DFT results

Within r²SCAN+rVV10, the (1 1 0) La<sub>5</sub>IrIn<sub>2</sub> surface [Pbam, #55] is found to have a surface energy of 1.0 J/m^2. Within r²SCAN+U, Na4Fe(P3O9)2·4H2O [P-1] is found to have a G of 19 GPa and a Young's modulus (Y) of 50 GPa. Ti<sub>5</sub>Sn<sub>2</sub> [R-3m, #166] was studied in DFT (r2SCAN), where its G equals 55 GPa and its Young's modulus (Y) equals 140 GPa. ZrSn<sub>2</sub>O<sub>6</sub> [P4<sub>2</sub>/mnm, #136] was studied in DFT (r2SCAN), where its V/N equals 12 Å3/atom. Within phonons alone in r²SCAN, at 300 K, Zr<sub>3</sub>RhN [Cmcm, #63] is found to have an electron λ<sub>mfp</sub> (300 K, r2SCAN, any SOC correction applied) of 4.9 nm and a phonon-limited electrical resistivity at 300 K (r2SCAN, including any spin-orbit correction) of 44.31 μΩ cm. Within DFT (r2SCAN), Nb<sub>4</sub>SnC<sub>2</sub> [Cmcm, #63] is found to have a V/N of 15 Å3/atom. the (1 0 -1) Ni<sub>2</sub>CoSe<sub>4</sub> surface [Cm, #8] was studied in r²SCAN+rVV10, where its surface energy equals 0.7 J/m^2. Bi<sub>5</sub>Ir<sub>2</sub>O<sub>12</sub> [C2/m, #12] was studied in r²SCAN+rVV10 (remark: the magnetic order is undecided), where its magnetization M equals 0.0 μB/atom.